First-principles data

MACE-MPA-0 (machine-learned potential) gives CoPt₂NiSi₄ (Pm) a bulk modulus K of 184 GPa.
optB88-vdW predicts that Cd5Se4Te (Imm2) has a bulk modulus K of 43 GPa.
PET-OMat-S (machine-learned potential) predicts that Sr2VSbO6 (P4/mmm) has a bulk modulus K of 144 GPa.
GFN1-xTB (tight binding) predicts that InGa₃N₃As (P3m1) has a bulk modulus K of 78 GPa.
PBE gives BaSr2MgGe2O8 (P-3m1) a bulk modulus K of 88 GPa.
PBEsol gives GeSb₂O₆ (R3) a bulk modulus K of 70 GPa.
SevenNet-0 (machine-learned potential) predicts that Y₄Bi₂NbSbSe₁₄ (C2/m) has a bulk modulus K of 51 GPa.
vdW-DF-cx gives InSe (P63/mmc) a bulk modulus K of 52 GPa. Experimentally, InSe (γ, R3m) has a bulk modulus of 24 GPa (single crystal, single-crystal XRD).